| Compound | Space group | Theory | Result |
|---|---|---|---|
| tetragonal Zn$_{3}$NiY$_{4}$ | P4/mmm, tetragonal | r²SCAN | unscreened plasma energy of free electrons 3.86 eV; least unscreened plasma energy over polarisations 3.33 eV; lowest plasmon 12.76 eV; sunlight absorbed by an opaque piece 45 %; daylight through a 10 nm film 33 %; width of hyperbolic range 0.00 eV |
| orthorhombic Zn$_{4}$PdSr | Pmma, orthorhombic | r²SCAN | unscreened plasma energy of free electrons 4.97 eV; least unscreened plasma energy over polarisations 3.44 eV; lowest plasmon 10.88 eV; plasmonic quality −ε1/ε2 at 633 nm 1.1; sunlight absorbed by an opaque piece 28 %; daylight through a 10 nm film 37 % |
| monoclinic Ga$_{8}$Pd$_{3}$Y$_{3}$ | C2/m, monoclinic | r²SCAN | unscreened plasma energy of free electrons 3.41 eV; least unscreened plasma energy over polarisations 2.62 eV; lowest plasmon 14.29 eV; plasmonic quality −ε1/ε2 at 633 nm 0.21; sunlight absorbed by an opaque piece 39 %; daylight through a 10 nm film 21 % |
| orthorhombic CuHf$_{2}$BaAs$_{4}$ | Cmcm, orthorhombic | r²SCAN | unscreened plasma energy of free electrons 2.68 eV; least unscreened plasma energy over polarisations 1.95 eV; lowest plasmon 14.03 eV; sunlight absorbed by an opaque piece 56 %; daylight through a 10 nm film 31 %; width of hyperbolic range 0.00 eV |
| hexagonal Sn$_{2}$ZnZr$_{6}$ | P$\bar{6}$2m, hexagonal | r²SCAN | unscreened plasma energy of free electrons 2.88 eV; least unscreened plasma energy over polarisations 1.94 eV; lowest plasmon 15.93 eV; plasmonic quality −ε1/ε2 at 633 nm 0.09; sunlight absorbed by an opaque piece 47 %; daylight through a 10 nm film 28 % |
| rhombohedral Ti$_{2}$CBi | R$\bar{3}$m, rhombohedral | r²SCAN | unscreened plasma energy of free electrons 5.30 eV; least unscreened plasma energy over polarisations 3.05 eV; lowest plasmon 15.65 eV; plasmonic quality −ε1/ε2 at 633 nm 0.23; sunlight absorbed by an opaque piece 40 %; daylight through a 10 nm film 27 % |
| trigonal Ga$_{2}$Zn$_{2}$ZrSc | P$\bar{3}$m1, trigonal | r²SCAN | unscreened plasma energy of free electrons 3.47 eV; least unscreened plasma energy over polarisations 2.93 eV; lowest plasmon 14.63 eV; sunlight absorbed by an opaque piece 47 %; daylight through a 10 nm film 27 %; width of hyperbolic range 0.00 eV |
| orthorhombic Cu$_{6}$Pd$_{6}$Y | Immm, orthorhombic | r²SCAN | unscreened plasma energy of free electrons 4.47 eV; least unscreened plasma energy over polarisations 4.07 eV; lowest plasmon 7.94 eV; plasmonic quality −ε1/ε2 at 633 nm 0.28; sunlight absorbed by an opaque piece 37 %; daylight through a 10 nm film 25 % |
| cubic AuPtMgY | F$\bar{4}$3m, cubic | r²SCAN | unscreened plasma energy of free electrons 6.96 eV; lowest plasmon 12.11 eV; plasmonic quality −ε1/ε2 at 633 nm 1.9; sunlight absorbed by an opaque piece 25 %; daylight through a 10 nm film 52 %; mean interband ε2 from 800 to 2500 nm 24 |
| hexagonal Ru$_{3}$Zr$_{3}$Ge$_{2}$B | P$\bar{6}$2m, hexagonal | r²SCAN | unscreened plasma energy of free electrons 3.48 eV; least unscreened plasma energy over polarisations 1.36 eV; lowest plasmon 20.00 eV; sunlight absorbed by an opaque piece 44 %; daylight through a 10 nm film 16 %; width of hyperbolic range 0.35 eV |
| rhombohedral Au$_{4}$Mg$_{2}$YCa | R$\bar{3}$m, rhombohedral | r²SCAN | unscreened plasma energy of free electrons 6.04 eV; lowest plasmon 11.64 eV; plasmonic quality −ε1/ε2 at 633 nm 2.2; sunlight absorbed by an opaque piece 21 %; daylight through a 10 nm film 49 %; width of hyperbolic range 0.00 eV |
| BaCu3 | P63/mmc | r²SCAN | unscreened plasma energy of free electrons 3.90 eV; least unscreened plasma energy over polarisations 2.32 eV; lowest plasmon 6.99 eV; plasmonic quality −ε1/ε2 at 633 nm 0.82; sunlight absorbed by an opaque piece 39 %; daylight through a 10 nm film 45 % |
| tetragonal Al$_{6}$RhSr | P4/mmm, tetragonal | r²SCAN | unscreened plasma energy of free electrons 5.15 eV; least unscreened plasma energy over polarisations 3.95 eV; lowest plasmon 14.52 eV; plasmonic quality −ε1/ε2 at 633 nm 0.16; sunlight absorbed by an opaque piece 38 %; daylight through a 10 nm film 29 % |
| cubic SnCuNiSc | F$\bar{4}$3m, cubic | r²SCAN | unscreened plasma energy of free electrons 3.80 eV; lowest plasmon 14.30 eV; sunlight absorbed by an opaque piece 49 %; daylight through a 10 nm film 28 %; mean interband ε2 from 800 to 2500 nm 23 |
| orthorhombic AlHoGe | Cmcm, orthorhombic | r²SCAN | unscreened plasma energy of free electrons 4.27 eV; least unscreened plasma energy over polarisations 3.43 eV; lowest plasmon 15.73 eV; sunlight absorbed by an opaque piece 45 %; daylight through a 10 nm film 21 %; width of hyperbolic range 0.00 eV |
| cubic ZnCo$_{2}$Nb | Fm$\bar{3}$m, cubic | r²SCAN | unscreened plasma energy of free electrons 3.66 eV; lowest plasmon 16.10 eV; sunlight absorbed by an opaque piece 45 %; daylight through a 10 nm film 14 %; mean interband ε2 from 800 to 2500 nm 19 |
| tetragonal Rh$_{5}$Ru$_{4}$ | I4/mmm, tetragonal | r²SCAN | unscreened plasma energy of free electrons 6.25 eV; least unscreened plasma energy over polarisations 6.05 eV; lowest plasmon 9.60 eV; plasmonic quality −ε1/ε2 at 633 nm 0.87; sunlight absorbed by an opaque piece 18 %; daylight through a 10 nm film 8 % |
| rhombohedral Al$_{6}$Ga$_{12}$W | R$\bar{3}$, rhombohedral | r²SCAN | unscreened plasma energy of free electrons 4.85 eV; least unscreened plasma energy over polarisations 4.68 eV; lowest plasmon 14.72 eV; plasmonic quality −ε1/ε2 at 633 nm 0.47; sunlight absorbed by an opaque piece 27 %; daylight through a 10 nm film 11 % |
| tetragonal ZnAuCu$_{2}$ | P4/mmm, tetragonal | r²SCAN | unscreened plasma energy of free electrons 8.48 eV; least unscreened plasma energy over polarisations 8.15 eV; plasmonic quality −ε1/ε2 at 633 nm 2.3; sunlight absorbed by an opaque piece 20 %; daylight through a 10 nm film 44 %; width of hyperbolic range 0.00 eV |
| tetragonal PdIrV$_{2}$ | P4/mmm, tetragonal | r²SCAN | unscreened plasma energy of free electrons 4.47 eV; least unscreened plasma energy over polarisations 3.89 eV; lowest plasmon 11.65 eV; plasmonic quality −ε1/ε2 at 633 nm 0.16; sunlight absorbed by an opaque piece 37 %; daylight through a 10 nm film 15 % |
| orthorhombic Zn$_{2}$Ag$_{3}$ | Immm, orthorhombic | r²SCAN | unscreened plasma energy of free electrons 8.87 eV; least unscreened plasma energy over polarisations 7.46 eV; plasmonic quality −ε1/ε2 at 633 nm 2.5; sunlight absorbed by an opaque piece 15 %; daylight through a 10 nm film 39 %; width of hyperbolic range 0.00 eV |
| cubic AuAs$_{2}$ | Pa$\bar{3}$, cubic | r²SCAN | unscreened plasma energy of free electrons 5.02 eV; lowest plasmon 17.92 eV; sunlight absorbed by an opaque piece 41 %; daylight through a 10 nm film 17 %; mean interband ε2 from 800 to 2500 nm 27 |
| tetragonal GaNbFe$_{2}$ | P4/mmm, tetragonal | r²SCAN | unscreened plasma energy of free electrons 2.56 eV; least unscreened plasma energy over polarisations 2.23 eV; lowest plasmon 19.73 eV; sunlight absorbed by an opaque piece 41 %; daylight through a 10 nm film 14 %; width of hyperbolic range 0.00 eV |
| V2MnCoIr2Ga2 | P-4m2 | r²SCAN | unscreened plasma energy of free electrons 3.14 eV; least unscreened plasma energy over polarisations 2.95 eV; lowest plasmon 19.72 eV; sunlight absorbed by an opaque piece 47 %; daylight through a 10 nm film 20 %; width of hyperbolic range 0.00 eV |